We ran DFT-PBE on InTlMg₁₀ (C2) ((001) plane strained biaxially by -2.4%) (remark: doubtful) and found that its total energy per atom referenced to zero strain is 5.468 meV atom⁻¹.

We ran SevenNet-l3i5 (machine-learned potential) on SrCaRu2O6 (I-42m) (-0.5% biaxial strain in the (001) plane) and found that its total energy per atom referenced to zero strain is 0.389 meV atom⁻¹ and its direction-averaged in-plane stress σ_ip (positive for tension) is -1.014 GPa.